DFT results

Rb3AgCd2F9 (space group P-3m1) by r2SCAN => Curie point temperature 116 K
Ca2AuAs2 (space group C2/m) by r2SCAN => EFG Vzz (Au) 45.1 ×10²¹ V/m², EFG asymmetry (Au) 0.16, absolute value of eQV_zz/h at the gold nucleus 597 MHz, Au NQR frequency ν_NQR (highest line) 300 MHz
La3Pt2Au3 (space group Cmcm) by r2SCAN => EFG Vzz (Pt) 23.8 ×10²¹ V/m², EFG asymmetry (Pt) 0.93
Mn2CoAu (space group P4/mmm), Au-197 Mossbauer data by r2SCAN => gold quadrupole splitting Δ -2.31 mm/s, EFG Vzz (Au) -21.7 ×10²¹ V/m², EFG asymmetry (Au) 0.00
cuprostibite (dicopper antimonide) by optB86b-vdW => ΔHf 0.03 eV atom⁻¹ [experiment: formation enthalpy -0.0435 eV/atom (γ)]
Ag4(SO4)Te (space group P2_13) by HSE06 + SOC => carrier concentration n = p in the undoped material at 900 K 3.6e+15 cm^-3
CsNbB2O6 (space group Pmn2_1), titanium replacing niobium, growth conditions giving the lowest defect formation energy by r2SCAN with HSE06 band edges => defect formation enthalpy with the Fermi energy at midgap 0.84 eV
SmRh4B4 (space group P4_2/nmc) by r2SCAN => CIE a* 2
tantalum(IV) oxide (space group I4_1/a) by r2SCAN + SOC (remark: The undoped crystal's own electrons and holes change the coefficient by 10 μV/K or more up to 10¹⁹ per cm³ at 600 K and up to 10²⁰ at 900 K, and the second set's often at heavier doping and lower temperature too. Those values, of which some even have their sign reversed, hang on the gap, and on giving electrons and holes the same relaxation time. r2SCAN usually makes a gap too narrow. HSE06 gives these bands a gap of 1.32 eV; The holes are so heavy that they may hop rather than move in bands, which the calculation assumes) => Seebeck coefficient S (undoped, DOS scattering, 300 K) -348 μV/K
pyrite-type rhodium disulphide by r2SCAN => θCW 74 K
SrIr2Sn2 (space group I4/mmm), Ir-193 Mossbauer data by r2SCAN => iridium quadrupole splitting Δ -0.15 mm/s, EFG Vzz (Ir) -0.95 ×10²¹ V/m², EFG asymmetry (Ir) 0.00
SrMo3O6(PO4)2 (space group P21/m), at 300 K by r2SCAN+U => phonon thermal conductivity in the b direction inside one 100 nm grain 2.3 W/m-K, lattice thermal conductivity κL of an individual 100 nm crystallite along the c axis 1.8 W/m-K
BaPdPtSn2 (space group P4/nmm) by r2SCAN => EFG Vzz (Pt) -2.18 ×10²¹ V/m², EFG asymmetry (Pt) 0.00
Pd4PtAu4 (space group I4/mmm), Au-197 Mossbauer data by r2SCAN => gold quadrupole splitting Δ 0.07 mm/s
La2Cu4AuGa3 (space group P-4m2), 197Au Mössbauer spectrum by r2SCAN => gold quadrupole splitting Δ 2.33 mm/s, EFG Vzz (Au) 21.9 ×10²¹ V/m², EFG asymmetry (Au) 0.00
RbLi2Au2Sb2 (space group R-3m), 197Au Mössbauer spectrum by r2SCAN+rVV10 => gold quadrupole splitting Δ 2.50 mm/s, EFG Vzz (Au) 23.5 ×10²¹ V/m², EFG asymmetry (Au) 0.00
YRhIrGe2 (space group P4/nmm) by r2SCAN => absolute value of eQV_zz/h at the iridium nucleus 151 MHz, Ir NQR frequency ν_NQR (highest line) 75.4 MHz
rhombohedral NiS(11-20) on top of chalcopyrite MgGeAs2(110) by r2SCAN+rVV10 with HSE06 band edges (remark: this method failed a lab check: a barrier's change between two metals on one substrate) => n-type Schottky barrier height 0.92 eV, p-type Schottky barrier height 0.59 eV
BaCoGa (space group P2_1/m) by r2SCAN + SOC => barium orbital moment m_orb for the [0.64 0 1] spin direction -0.001 μ_B, cobalt orbital moment m_orb for the [0.64 0 1] spin direction 0.074 μ_B, μ_orb of Ba (spins ∥ b) -0.006 μ_B
Co4Ni2Pd3 (space group C2/m) by r2SCAN + SOC => magnetocrystalline anisotropy energy per unit volume 0.17 MJ/m³, magnetocrystalline anisotropy (MCA) 0.020 meV per magnetic atom, magnetocrystalline anisotropy field μ₀H_A 0.41 T, κ (magnetic hardness) 0.44
rhombohedral CuRhO2(10-14) on a tetragonal BaS3(100) substrate by r2SCAN+rVV10 => work per unit area to separate the interface into two free surfaces 1.50 J m⁻², interface dipole 1.73 eV
KHgCo2Cl8 (space group P-1) by r2SCAN+U+rVV10 => absolute value of eQV_zz/h at the mercury nucleus 80.1 MHz, Hg NQR frequency ν_NQR (highest line) 42.3 MHz
YMnIr (space group Imma), Ir-193 Mossbauer data by r2SCAN => iridium quadrupole splitting Δ -3.60 mm/s, EFG Vzz (Ir) -23.2 ×10²¹ V/m², EFG asymmetry (Ir) 0.19
CeAuZn (space group Pnma) by r2SCAN => EFG Vzz (Au) 34.8 ×10²¹ V/m², EFG asymmetry (Au) 0.01, absolute value of eQV_zz/h at the gold nucleus 460 MHz, Au NQR frequency ν_NQR (highest line) 230 MHz